Computed values

[LC-ωPBE + transition-state theory with a kT/h prefactor] near-interface Ge dangling-bond defect backed by one Ge and two Si at SiO2 on relaxed Si0.75Ge0.25(001), 0.9 Å into the Si0.75Ge0.25 from interface 1, total charge 0, reaction: Ge• + HF → Ge-F + H (remark: one path at one site in one model; the released atom ends up bonded, not free; the products have a lower arrangement; not checked against measurements): log10(k_rev/s⁻¹) with zero-point energy correction at 125 °C = 0.3, log10(k_rev/s⁻¹) with zero-point energy correction at 400 °C = 5.7
[HISS + transition-state theory with a kT/h prefactor] a Si dangling bond (backed by three O) near the interface of SiO2 on Si0.5Ge0.5(001) strained to Si, 3.6 Å into the amorphous SiO2 from interface 2, total charge 0, reaction: Si-H + NH3 → Si-NH2 + H2 (remark: one path at one site in one model; an end point may not be fully relaxed; the products have a lower arrangement; not checked against measurements): log10(k_rev/s⁻¹) with zero-point energy correction at 125 °C = -10.1, log10(k_rev/s⁻¹) with zero-point energy correction at 400 °C = -0.5
[RPBE + transition-state theory with a kT/h prefactor] threefold-coordinated C atom on a top-layer Si site (three C neighbors, one dangling bond) near the polar 4H-SiC/SiO2 interface in model 4, 0.9 Å into the 4H-SiC from interface 1, the Si face, (0001), of 4H-SiC against SiO2, total charge 0, reaction: C-Cl + H2O → C-OH + HCl (remark: one path at one site in one model; an end point may not be fully relaxed; not checked against measurements): log10(k_rev/s⁻¹) with zero-point energy correction at 125 °C = -15.6, log10(k_rev/s⁻¹) with zero-point energy correction at 400 °C = -3.7